{"formula": "vapor-phase ligand metathesis of WH(CH3)5 with SiH4 giving WH2(CH3)4 and SiH3CH3", "xc": "ωB97X-D3(BJ)", "R_W–C (reacting bond in reactant 1) [angstrom]": 2.13, "BO_Mayer(W–C) of the reacting bond in reactant 1": 1.08, "W Hirshfeld charge (first reactant) [e]": 0.58, "length of the silicon–hydrogen bond that reacts in the second reactant [angstrom]": 1.48, "Mayer bond index for the Si-H bond that reacts in the second reactant": 0.96, "Hirshfeld charge of the silicon atom in the second reactant [e]": 0.29}